Simulation summary

When ZrO<sub>2</sub>:(Zn,W) in the polar Pca2₁ phase, on 3.12% and 3.12% of cation sites respectively (unstressed, one Zr<sub>30</sub>ZnWO<sub>64</sub> special quasi-random structure, single-domain, long axis labelled 1, positive 3 along the polarization relative to the fluorite parent phase) is calculated with DFT (LDA) (remark: not checked against measurements), the C44 is 81 GPa, the C55 is 88 GPa and the C66 is 115 GPa. When the reaction [C4H10O3P]* + MoCl5 → Cl* + [C4H10O3P]MoCl4* at a full inhibitor layer of butylphosphonic acid (bound by BuPO3H2 → PC4H10O3* + ½ H2; 5.7 per nm²), less one molecule per cell, on pristine Ru(0001) (A = 1.57 nm² per cell) is calculated with r²SCAN+rVV10 (remark: includes a rearrangement of the surface; the reference layer relaxed to a lower form), the transition-state Bader charge of the reacting Ru atom is 0.17 e, the transition-state Bader charge of the reacting O atom is -1.49 e, the transition-state Bader charge of the reacting Mo atom is 1.72 e and the transition-state Bader charge of the reacting Cl atom is -0.52 e. When Ti(OEt)4 adsorbed on bare Cu(111) (coverage 0.67 per nm², intact) is calculated with rev-vdW-DF2 (remark: the same calculation in r2SCAN+rVV10 missed its lab check; counts from the monomer, though the vapour can be largely dimers), the adsorption energy, defined as E(adsorbate/surface) − E(surface) − E(free adsorbate) is -1.15 eV. We ran transition-state theory on rev-vdW-DF2//r²SCAN+rVV10 on Mo(CO)6 adsorbed on a full inhibitor layer of isopropanol (bound by iPrOH → C3H7O* + ½ H2; 4.0 per nm²) on pristine W(110) (surface cell area 1.48 nm², p = 10 Pa) (remark: not checked against measurements; it binds more strongly between the inhibitors; with estimated vibrations) and found that its log₁₀ of the equilibrium fractional surface coverage of the undissociated molecule at 250 °C, reactions excluded is -10.2.